DFT results

pristine monoclinic ZrO2(-111), surface Zr atom (bonded to 6 O, and to S of the adsorbate; 1.1 Å below the adsorbate-free surface's top heavy atom) beside intact adsorbed EtSH, at a coverage of 0.75/nm²
functional: r²SCAN on r²SCAN+rVV10 geometries
ground-state Bader charge of Zr: 2.62 e
QTAIM charge of Zr in the presence of the core hole, including the hole's charge: 2.63 e

HfZrO4 (Pc), W on Hf's site next to a vacancy of Zr, polar orthorhombic phase, Hf and Zr in alternate (001) planes, charge -2
functional: r²SCAN
net Bader charge of one zirconium atom located 3.1 Å from the centre of the defect: 2.66 e
net Bader charge of one oxygen atom located 3.1 Å from the centre of the defect: -1.32 e
net Bader charge of one oxygen atom located 3.2 Å from the centre of the defect: -1.28 e
net Bader charge of one oxygen atom located 3.6 Å from the center of the defect, for the lower-valued of 2 kinds of site there: -1.31 e
Bader charge of one O atom 3.6 Å from the defect center (higher value of the 2 types at that distance): -1.24 e
net Bader charge of one oxygen atom located 3.7 Å from the centre of the defect: -1.26 e

AlN(0001) with NH3 adsorbed on a quarter of the first-layer Al atoms and NH2 on all the others, Zr atom (bonded to 4 Cl, and to 3 N of the surface) of intact adsorbed ZrCl4, at a coverage of 1.00/nm²
functional: r²SCAN on r²SCAN+rVV10 geometries
remark: the slab has an unscreened polarization field
ground-state Bader charge of Zr: 2.45 e
QTAIM charge of Zr in the presence of the core hole, including the hole's charge: 2.35 e
adsorbate's uptake of Bader electrons in response to core ionisation (overstates the charge transfer): 0.44

pristine monoclinic HfO2(-111), Zr atom (bonded to 4 Cl, and to 2 O of the surface) of intact adsorbed ZrCl4, at a coverage of 0.76/nm²
functional: r²SCAN on r²SCAN+rVV10 geometries
remark: partly dissociated, with a bond stretched by over 18%
ground-state Bader charge of Zr: 2.48 e
QTAIM charge of Zr in the presence of the core hole, including the hole's charge: 2.42 e
adsorbate's uptake of Bader electrons in response to core ionisation (overstates the charge transfer): 0.47

bare Ru(0001) surface, Zr atom (bonded to 4 N, and to Ru of the surface) of intact adsorbed Zr(NMe2)4, at a coverage of 0.99/nm²
functional: r²SCAN on r²SCAN+rVV10 geometries
ground-state Bader charge of Zr: 2.18 e
QTAIM charge of Zr in the presence of the core hole, including the hole's charge: 1.92 e
adsorbate's uptake of Bader electrons in response to core ionisation (overstates the charge transfer): 1.02

monoclinic ZrO2(010) between TiN(001) electrodes with 5.5 more O per nm², Zr atom (bonded to 6 O at 2.05 to 2.15 Å; 3.5 Å from the defect's centre; 3.4 Å into the monoclinic ZrO2(010) from the electrode's outer plane) at La on Zr's site (2.8 Å into the monoclinic ZrO2(010) from the electrode's outer plane) in a stack
functional: r²SCAN
remark: one small model of the interface; includes a wider rearrangement of the stack
ground-state Bader charge of Zr: 2.67 e
core-hole-induced increase in on-site electron occupation for bands within about 1 eV of EF: 0.48